First-principles data

When monoclinic Ba2TaN3(001) (C2/c) (d_slab = 13.2 Å) is calculated with PBEsol, the valence band maximum below the vacuum level is 3.7 eV.
When the (10-10) surface of Zr2N (P-3m1) (5.6 Å film) is calculated with HSE06, the theoretical bandgap is 0.0 eV.
We ran PBEsol on a neutral Ta vacancy in Ta4CoSi (P4/mcc) (24-atom cell, from the pure elements) and found that its energy of formation is 3.8 eV.
When tetragonal HfPd2Cu (P4/mmm) is calculated with PBEsol, the ΔEf is -0.6 eV atom⁻¹.
We ran HSE06 on Cs substituting for K in KSrSb (P63/mmc) (1 in 16) (remark: doubtful: the step to a band edge, which was taken from another method's bands, may not hold here) and found that its theoretical largest energy gap near the Fermi level is 1.038 eV and its theoretical energy separation between the highest filled and lowest empty states is 1.038 eV.
When hexagonal Sc3Zr3MnSb2 (P-62m) is calculated with PBEsol (remark: doubtful: it relaxed to a cell whose proportions differ from the given one's by over 8%), the ΔEf is -0.5 eV atom⁻¹.
We ran r²SCAN on rhombohedral La3Pd2Ag(11-20) (R-3c) (d_slab = 7.7 Å) (remark: doubtful: the cells may differ in a second way, such as a distortion that only some of them made, so their differences needn't come from the stated change) and found that its surface energy γ is 0.8 J/m^2.
When cubic Ti6Sn2O (Fm-3m) is calculated with PBEsol, the V/N is 16 Å³ per atom.
When rhombohedral RhPt(10-11) (R-3m) (d_slab = 7.0 Å) is calculated with PBEsol, the E_vac − EF is 5.5 eV.
We ran SOGGA on the point defect O_N (next to 6 Ta) in trigonal Ta2Nb2CN3 (P-3m1) (8.33% O doping) and found that its electronic density of states near the Fermi level (within about 0.4 eV) is 0.346 states/eV per atom.
We ran revTPSS on O substituting for N (site 1 of 2) in Ta4CN3 (P-6m2) (1 in 12) and found that its electronic density of states near the Fermi level (within about 0.4 eV) is 0.293 states/eV per atom.
We ran r²SCAN on the point defect Se_Nb in B-niobium pentoxide (C2/c) (1 in every 8 substituted) and found that its net spin magnetisation per cell is 1 Bohr magnetons and its maximum atom-resolved spin moment is 0.148 Bohr magnetons.